First-principles data

Compound	Space group	Case	Method	Remark	Result
(20-23) Ti2Be3Ga surface	P6_3/mmc	-	r²SCAN	-	surface energy 2.3 J/m2
(01-1) potassium plumbite surface	P-1	-	r²SCAN	-	ionization potential 3.6 eV
KLaBe2Si2	P-3m1	-	r²SCAN	-	magnetic moment 0.0 μB/atom
(0001) InGeSe3 surface	P-31m	-	r²SCAN+rVV10	-	ionization potential 6.2 eV
(10-13) Ti3C surface	P-6m2	-	GGA-PBEsol	-	surface energy 2.4 J/m2
Na3LuBi2Te6	C2/m	-	r²SCAN+rVV10	-	density 6.25 g/cm³; energy above competing phases 4 meV/atom; cohesive energy 3.26 eV/atom
Ga5AlO9	P-3	-	r²SCAN+rVV10	-	volume 9 Å³/atom
Tl2InTi15O12Te6	P4/mmm	-	r²SCAN	the magnetic order is undecided	largest atomic moment 0.63 μB; magnetisation 0.00 T; size of the spin polarisation at Fermi level 0.00 %; lead of parallel spins over the best other order -34 meV per magnetic atom
Na2CuV2O8	P21	-	r²SCAN+U	-	volume 14 Å³/atom
NaSr2NiCl3	P4/mmm	-	HSE	-	computed band gap 1.8 eV
WNiPd	Pmmn	neutral nickel-site vacancy, Ni-rich	r²SCAN	-	formation energy 2.2 eV
KSi3As2P	Pbam	-	r²SCAN	-	formation energy -0.3 eV/atom
(112) ThRuC2 surface	P4_1	-	r²SCAN	-	surface energy 1.5 J/m2
PbBi3Ge5O14(AsO4)	P1	-	r²SCANh	-	computed band gap 3.1 eV
(010) Cd4ZnBe3S8 surface	Pc	-	r²SCAN+rVV10	-	surface energy 0.6 J/m2
Pd5Hg	Cm	(001) surface, slab: large	RPBE	-	adsorption energy of H by RPBE -0.11 eV; adsorption energy of S by RPBE -0.28 eV; adsorption energy of H less that of S by RPBE 0.17 eV
silicon triboride	Imma	-	HSE	-	volume 10 Å³/atom
(0001) NiTh(BO3)2 surface	R-3	-	r²SCAN+U	-	surface energy 1.0 J/m2
CdGa35N36	P3m1	neutral nitrogen-site vacancy, N-rich	r²SCAN	-	formation energy 0.3 eV
MnW18S35	P3m1	-	r²SCAN+rVV10	-	volume 18 Å³/atom
(211) KBa12Ir4 surface	Im-3	-	r²SCAN+rVV10	perhaps lowered by a distortion	surface energy 0.4 J/m2
CdBeTe2	I-42d	-	derived from a search for surface states (r²SCAN+rVV10)	may differ on a face or cut of like energy	share of the crystal's semilocal gap that the face keeps 100 %
gadolinium orthoarsenate	P2_1/c	-	r²SCAN	-	shear modulus 54 GPa; Young's modulus 141 GPa
CaIn2I4	Pnma	-	r²SCAN	-	bulk modulus 13 GPa